HSE06 + one-dimensional multiphonon theory predicts that a Li–N defect pair (Li_Zn–N_O) in InGaZnO4 (indium gallium zinc oxide) (P2/m, monoclinic) (with its cations ordered, on the O site with 2 Ga + 2 Zn neighbours at a mean 2.03 Å, net spin 2 μB at charge +2 and 1 μB at charge +1, in a metastable form at charge +2) (remark: one charge is never the lowest (negative U); depends on where the coupling is taken; such values missed their lab check badly, and real capture can be far faster) has a direct multiphonon capture cross-section at 300 K (electron capture at charge +2) of 1.2e-14 cm², a direct multiphonon capture cross-section at 150 K (electron capture at charge +2) of 1.1e-14 cm², a direct multiphonon capture cross-section at 450 K (electron capture at charge +2) of 1.2e-14 cm², a direct multiphonon capture coefficient at 300 K (electron capture at charge +2) of 2.7e-07 cm³/s and an activation energy of the capture cross-section near 300 K (electron capture at charge +2) of 0.00 eV.